{"compound": "Ti4CuAl11", "space_group": "I4/mmm", "method": "r2SCAN", "formation enthalpy [eV atom⁻¹]": -0.4}
{"compound": "monoclinic Al3GaO6", "space_group": "Pc", "method": "r2SCAN", "formation enthalpy [eV atom⁻¹]": -3.0}
{"compound": "monoclinic ZnNi12O16H10F4", "space_group": "C2/m", "method": "r2SCAN+U", "formation enthalpy [eV atom⁻¹]": -1.4}
{"compound": "orthorhombic AcSCl", "space_group": "Pnma", "method": "r2SCAN+rVV10", "formation enthalpy [eV atom⁻¹]": -2.7}
{"compound": "Co2NiGe3", "space_group": "C2/m", "method": "r2SCAN", "formation enthalpy [eV atom⁻¹]": -0.1}
{"compound": "orthorhombic Cu4CaO5", "space_group": "Pmmn", "method": "r2SCAN+U+rVV10", "formation enthalpy [eV atom⁻¹]": -1.3}
{"compound": "KCuHfSe3", "space_group": "P21/m", "method": "r2SCAN", "formation enthalpy [eV atom⁻¹]": -1.3}
{"compound": "trigonal Sc2CuTlO4", "space_group": "P-3m1", "method": "HSEsol", "formation enthalpy [eV atom⁻¹]": -2.5}